Pb4SSeTe2 (#12) | LDA | avg. NN distance at the Pb site (6 neighbors) 3.076 Å
ordered PbI$_{0.25}$Br$_{1.75}$ (Cm) | r²SCAN | avg. NN distance at the Pb site (6 neighbors) 3.067 Å
PbCa3O4 (C2/m) | PBEsol | avg. NN distance at the Pb site (6 neighbors) 2.558 Å